Simulation summary

We ran SevenNet-l3i5 (machine-learned potential) on Cu2Zn2F7 (C2/m) (remark: doubtful: the cell is unstable against strain in DFT) and found that its Hill shear modulus is 8.52 GPa, its polycrystalline Young's modulus (Hill) is 23.18 GPa, its Poisson's ratio (Hill) is 0.360, its longitudinal sound speed in the polycrystalline material is 3.103 km s⁻¹, its polycrystalline shear wave velocity is 1.452 km s⁻¹ and its Debye temperature from elastic constants is 199.1 K.

We ran MACE-MPA-0 (machine-learned potential) on KAg3CdC6N6 (P312, No. 149) (remark: doubtful: it relaxed to a cell whose proportions differ from the given one's by over 8%) and found that its Hill shear modulus is 6.83 GPa, its polycrystalline Young's modulus (Hill) is 18.86 GPa, its stiffness matrix element C11 is 25.25 GPa, its stiffness matrix element C12 is 15.87 GPa, its stiffness matrix element C13 is 36.66 GPa and its stiffness matrix element C33 is 104.0 GPa.

When NiRhCu3 (Imm2) is calculated with SevenNet-l3i5 (machine-learned potential), the Hill shear modulus is 49.93 GPa, the polycrystalline Young's modulus (Hill) is 135.9 GPa, the Poisson's ratio (Hill) is 0.361, the longitudinal sound speed in the polycrystalline material is 4.911 km s⁻¹, the polycrystalline shear wave velocity is 2.289 km s⁻¹ and the Debye temperature from elastic constants is 332.6 K.

We ran PET-OMAD-S (machine-learned potential) on Sc4GeSe3 (P2/c) and found that its Hill shear modulus is 46.78 GPa, its polycrystalline Young's modulus (Hill) is 117.2 GPa, its highest Γ-point phonon frequency of the simulation cell is 268.6 1/cm, its ΔE vs. I4/mmm order is -3.110 meV atom⁻¹, its Poisson's ratio (Hill) is 0.252 and its longitudinal sound speed in the polycrystalline material is 5.255 km s⁻¹.

When PdPtMnTe6 (P312, No. 149) is calculated with MACE-MPA-0 (machine-learned potential), the Hill shear modulus is 15.94 GPa, the polycrystalline Young's modulus (Hill) is 42.28 GPa, the stiffness matrix element C11 is 90.99 GPa, the stiffness matrix element C12 is 37.28 GPa, the stiffness matrix element C13 is 27.64 GPa and the stiffness matrix element C33 is 38.62 GPa.

We ran GGA-PBEsol on rock salt cesium hydride and found that its Hill shear modulus is 7.49 GPa, its polycrystalline Young's modulus (Hill) is 18.02 GPa, its stiffness matrix element C11 is 26.26 GPa, its stiffness matrix element C12 is 2.01 GPa and its stiffness matrix element C44 is 5.37 GPa.

When AuPbBi (F-43m) is calculated with MACE-MPA-0 (machine-learned potential), the Hill shear modulus is 9.59 GPa, the polycrystalline Young's modulus (Hill) is 27.08 GPa, the energy relative to the P3m1 phase is -31.47 meV atom⁻¹, the Poisson's ratio (Hill) is 0.412, the longitudinal sound speed in the polycrystalline material is 2.364 km s⁻¹ and the polycrystalline shear wave velocity is 0.914 km s⁻¹.

We ran rev-vdW-DF2 on Se2I (C2/m, No. 12) and found that its Hill shear modulus is 8.07 GPa, its polycrystalline Young's modulus (Hill) is 21.43 GPa and its Poisson's ratio (Hill) is 0.328.